{"compound": "AgMg2InTe4", "space_group": "I-42m", "system": "holes", "method": "r2SCAN with spin–orbit coupling", "thermopower at 900 K for a doping level of 1e+18 cm⁻³ [uV/K]": 670, "thermopower at 900 K for a doping level of 1e+19 cm⁻³ [uV/K]": 472, "thermopower at 900 K for a doping level of 1e+20 cm⁻³ [uV/K]": 279, "thermopower at 900 K for a doping level of 1e+21 cm⁻³ [uV/K]": 115}
{"compound": "monoclinic Mg2P3Sr2", "space_group": "C2/m", "system": "mobile electrons", "method": "r2SCAN with spin–orbit coupling", "remark": "The undoped crystal's own electrons and holes change the coefficient by 10 μV/K or more up to 10¹⁹ per cm³ at 900 K, and the second set's often at heavier doping and lower temperature too. Those values hang on the gap, and on giving electrons and holes the same relaxation time. r2SCAN usually makes a gap too narrow. HSE06 gives these bands a gap of 1.10 eV", "thermopower at 900 K for a doping level of 1e+18 cm⁻³ [uV/K]": -206, "thermopower at 900 K for a doping level of 1e+19 cm⁻³ [uV/K]": -409, "thermopower at 900 K for a doping level of 1e+20 cm⁻³ [uV/K]": -234, "thermopower at 900 K for a doping level of 1e+21 cm⁻³ [uV/K]": -64}
{"compound": "CaSn5Te6", "space_group": "C2/m", "system": "electrons", "method": "HSE06 with spin–orbit coupling", "thermopower at 900 K for a doping level of 1e+18 cm⁻³ [uV/K]": -152, "thermopower at 900 K for a doping level of 1e+19 cm⁻³ [uV/K]": -405, "thermopower at 900 K for a doping level of 1e+20 cm⁻³ [uV/K]": -249, "thermopower at 900 K for a doping level of 1e+21 cm⁻³ [uV/K]": -104}
{"compound": "hexagonal AgBaSb", "space_group": "P6_3/mmc", "system": "hole carriers", "method": "r2SCAN with spin–orbit coupling", "remark": "The undoped crystal's own electrons and holes change the coefficient by 10 μV/K or more up to 10¹⁸ per cm³ at 300 K, up to 10¹⁹ at 600 K and up to 10¹⁹ at 900 K, and the second set's often at heavier doping and lower temperature too. Those values hang on the gap, and on giving electrons and holes the same relaxation time. r2SCAN usually makes a gap too narrow. HSE06 gives these bands a gap of 0.33 eV", "thermopower at 900 K for a doping level of 1e+18 cm⁻³ [uV/K]": 21, "thermopower at 900 K for a doping level of 1e+19 cm⁻³ [uV/K]": 69, "thermopower at 900 K for a doping level of 1e+20 cm⁻³ [uV/K]": 115}